## ZrF₄ (space group #141), point defect Sb_Zr, on 1 of 8 sublattice sites
r2SCAN meta-GGA results
remark: doubtful
calculated widest gap near the Fermi level: 2.948 eV

## TlZnCl₃ (space group #9), point defect I_Cl (site 2 of 3), on 1 of 18 sublattice sites
r2SCAN meta-GGA results
calculated widest gap near the Fermi level: 4.237 eV
calculated gap between filled and empty levels: 4.237 eV